Task: estimate the HSE result for orthorhombic Ra2La4CuPtO10 (Cmmm).
Answer: computed E_g 3.27 eV

Task: estimate the r²SCAN result for Hf3NiPd2GaAl2 (Amm2).
Answer: volume per atom 16.6 Å3/atom

Q: What does r²SCAN shifted to the HSE06 gap give for rhombohedral Li2DyNpO6 (lithium dysprosium neptunium oxide) (R-3) (remark: 4f levels left out)?
A: The direct-transition absorption onset at α = 1 × 10⁴ cm⁻¹ is 3.16 eV, the computed onset energy in excess of the band gap E_g is 0.03 eV, the direct-transition absorption onset at α = 10 × 10⁴ cm⁻¹ is 4.14 eV, the direct absorption coefficient at 589 nm is 0.00 per μm and the ideal solar cell efficiency for a 0.5 μm thick absorber with direct absorption only is 2.6 %.

Task: estimate the r²SCAN result for monoclinic intermetallic Ca4Ag2Au5 (P2/m).
Answer: Ca-3d N(E_F) per eV per Ca atom 0.30, Ag-4d N(E_F) per eV per Ag atom 0.033 and Au-5d N(E_F) per eV per Au atom 0.041

Q: What does r²SCAN+rVV10 shifted to the HSE06 gap give for monoclinic Ba2ZnPN (P2_1/m)?
A: The computed onset energy in excess of the band gap E_g is 0.33 eV, the direct-transition absorption onset at α = 10 × 10⁴ cm⁻¹ is 2.18 eV, the direct absorption coefficient at 589 nm is 4.6 per μm and the ideal solar cell efficiency for a 0.5 μm thick absorber with direct absorption only is 22.3 %.

Task: estimate the r²SCAN with spin–orbit coupling result for monoclinic AgSn2BrCl4 (C2/m).
Answer: valence-band spin splitting 0.00 meV, VB spin-splitting coefficient α 0.00 eV Å, conduction-electron spin splitting 0.00 meV and k-linear conduction-band spin-splitting coefficient 0.00 eV Å

Task: estimate the r²SCAN with spin–orbit coupling result for Ta3FeN (Cmcm).
Answer: Fe orbital moment for magnetization along the a axis 0.093 μB and Fe orbital moment for magnetization along the b axis 0.096 μB

Task: estimate the r²SCAN result for tetragonal SrYPt4Si4 (strontium yttrium platinum silicide) (P4mm).
Answer: bulk modulus B 142 GPa